monoclinic HfO2 (space group P21/c), Al on Hf's site next to Nb on Hf's site, charge +1, spin 1/2, about C1 symmetry, nucleus: O with 3 Hf at 2.03 to 2.16 Å, 2.94 Å from the atom with the most spin by r²SCAN on HSE06 geometries (remark: a lower, rearranged state exists) -> oxygen-17 quadrupole coupling constant (QCC) -0.97 MHz, net unpaired spin inside the atomic Voronoi polyhedron 0.029 electrons
theta-Al<sub>2</sub>O<sub>3</sub>, Al-site Si paired with an O vacancy (SiAl–VO), charge 0, spin 1/2, on the Al site with 4 O at a mean 1.77 Å and the O site with 3 Al at a mean 1.79 Å, about C1 symmetry, nucleus: O with 3 Al at 1.75 to 1.88 Å, 1.87 Å from the atom with the most spin by r²SCAN on HSE06 geometries -> oxygen-17 quadrupole coupling constant (QCC) 2.54 MHz, net unpaired spin inside the atomic Voronoi polyhedron 0.053 electrons
monoclinic ZrO<sub>2</sub>, Zr-site La paired with an O vacancy (LaZr–VO), charge 0, spin 1/2, on the O site with 3 Zr at a mean 2.09 Å, about C1 symmetry, nucleus: O with 4 Zr at 2.16 to 2.31 Å, 5.65 Å from the atom with the most spin by r²SCAN on HSE06 geometries -> oxygen-17 quadrupole coupling constant (QCC) -0.92 MHz, net unpaired spin inside the atomic Voronoi polyhedron 0.015 electrons